With LDA, we obtain for substitutional Cd in hexagonal close-packed Zn (Cd doping level: 6.25%) a near-Fermi-level density of states (DOS, window half-width ≈ 0.4 eV) of 0.238 states/eV per atom. Calculations on a 2D slab of BeZnSi$_2$C$_2$S$_2$ with PBE+D3(BJ) yield a near-Fermi-level density of states (DOS, window half-width ≈ 0.4 eV) of 0.152 states/eV per atom. With PBE, we obtain for a neutral Ge-on-Sn antisite defect in ordered Sn$_{0.125}$Ge$_{0.875}$ in No. 25 (32-atom supercell) a near-Fermi-level density of states (DOS, window half-width ≈ 0.4 eV) of 0.057 states/eV per atom. With LDA, we obtain for TiTaSi$_4$ in No. 22 a near-Fermi-level density of states (DOS, window half-width ≈ 0.4 eV) of 0.279 states/eV per atom. With LDA, we obtain for Cu substituting for Fe in BaFe2Al9 in P6/mmm (25% Cu) a near-Fermi-level density of states (DOS, window half-width ≈ 0.4 eV) of 0.322 states/eV per atom. With PBEsol, we obtain for a substitutional Mo impurity at the W site in TaW in No. 65 (Mo doping level: 25%) a near-Fermi-level density of states (DOS, window half-width ≈ 0.4 eV) of 0.701 states/eV per atom. With PBE, we obtain for a neutral Hf-on-Zr antisite (site 2 of 2) in HfZr2N3 in P-3m1 (36-atom cell) a near-Fermi-level density of states (DOS, window half-width ≈ 0.4 eV) of 0.268 states/eV per atom. With LDA (VWN), we obtain for Cl substituting for N in rock-salt TiN in Fm-3m (1 in 16) (remark: doubtful: the k-mesh, or the interpolation on it, may be too coarse) a near-Fermi-level density of states (DOS, window half-width ≈ 0.4 eV) of 0.400 states/eV per atom. Calculations on a neutral H interstitial defect in K in No. 225 (27-atom supercell) with PBE+D3(BJ) yield a near-Fermi-level density of states (DOS, window half-width ≈ 0.4 eV) of 0.717 states/eV per atom. Calculations on a neutral N-site vacancy (next to 6 Sc) in YSc$_2$N$_3$ in No. 164 (24-atom supercell) with PBEsol yield a near-Fermi-level density of states (DOS, window half-width ≈ 0.4 eV) of 0.181 states/eV per atom. With PBEsol, we obtain for Sn3Si2 in R-3m a near-Fermi-level density of states (DOS, window half-width ≈ 0.4 eV) of 0.082 states/eV per atom. Calculations on a neutral C interstitial defect in ordered W$_{0.75}$Mo$_{0.25}$ in No. 65 (36-atom supercell) with PBE yield a near-Fermi-level density of states (DOS, window half-width ≈ 0.4 eV) of 0.550 states/eV per atom.